First-principles data

We ran SCAN on a P substitutional on C (P_C) (site 3 of 5) in C5NbTa2Ti2 [R3m, #160] (20% P doping) and found that its N(E) within ~0.4 eV of EF is 0.404 states/eV per atom. When a neutral Os vacancy defect (Vac_Os) in O2Os [P42/mnm, #136] (24-atom simulation cell) is calculated with DFT (LDA), the N(E) within ~0.4 eV of EF is 0.613 states/eV per atom. When Au substituting for Cu (site 3 of 3) in eta2-AlCu [C2/m] (1 in 15) is calculated with DFT (LDA), the N(E) within ~0.4 eV of EF is 0.185 states/eV per atom. We ran DFT-PBEsol on a neutral C vacancy (site 6 of 6) in TaSiC2 [P3m1] (36-atom cell) and found that its N(E) within ~0.4 eV of EF is 0.307 states/eV per atom. When C5Ta3Ti2 [C2/m, #12] is calculated with DFT-PBEsol, the N(E) within ~0.4 eV of EF is 0.297 states/eV per atom. When W3Mo2Si10 [Fmmm] is calculated with DFT-PBE, the N(E) within ~0.4 eV of EF is 0.130 states/eV per atom. We ran DFT-PBE on a neutral Ti vacancy defect (Vac_Ti) in AlB2-type B2Ti (24-atom simulation cell) and found that its N(E) within ~0.4 eV of EF is 0.194 states/eV per atom. When a 2D sheet of Te4TiV is calculated with DFT-r2SCAN, the N(E) within ~0.4 eV of EF is 0.460 states/eV per atom, the spin polarization around the Fermi energy is 44.53 % and the highest spin magnetic moment among all atomic sites is 1.628 Bohr magnetons.